First-principles data

Compound; System; Functional; Remark; Product-complex free energy at 25 °C, referenced to the free reactants [kJ mol⁻¹]
the aqueous cleavage of the Si-O bond of Si(OH)2-O in the ring Si(OH)2O(Si(OH)2O)3 (a cluster model of SiO2) by HF; 3 further explicit waters, etchant at 1 mol/L, associative path; LC-ωPBE-D3(BJ)/SMD//B3LYP-D4; this method missed its lab check; -2.9